| crystal | space group | case | method | remark | result |
|---|---|---|---|---|---|
| Ti3WIr2 intermetallic | #123 | - | PBEsol | - | electronic DOS in a window of about ±0.2 eV centered on the Fermi energy 0.662 states/eV per atom |
| Ba2Ga3Al4Ge | P-4m2 | Bi substituting for Ge, 1 in 4 | r2SCAN | - | substitution energy E_sub 0.65 eV |
| LiLa3Ti4O12 (lithium lanthanum titanium oxide) | #8 | - | r2SCAN | - | unit-cell parameter a 7.807 Å; cell length b 7.734 Å; unit-cell edge length c 7.841 Å |
| Pd2Sn | P-62m | (10-10) surface, 6.4 Å film | MACE-MPA-0 (machine-learned potential) | - | surface energy γ 1.16 J m⁻² |
| Ir3Co | R-3m | (11-20) surface, 4.0 Å film | BEEF-vdW | - | electronic DOS in a window of about ±0.2 eV centered on the Fermi energy 1.390 states/eV per atom; near-EF spin polarization 5.28 %; maximum site-projected spin moment 1.834 μB |
| PtSTe | #6 | substitutional Cl on the S site (Cl_S) (site 3 of 4), 1 in 16 | rMS-RPBEl | doubtful: it includes the strain energy of another functional's geometry | substitution energy E_sub 0.19 eV |
| RbKBa4Bi2O10 | C2/m | - | r2SCAN+D4 | doubtful | directionally averaged hole effective mass (harmonic mean) 1.848 m₀ |
| Ba2SrAg intermetallic | #62 | (010)-oriented surface, 11.1 Å film | PBEsol | - | vacuum work function 2.33 eV |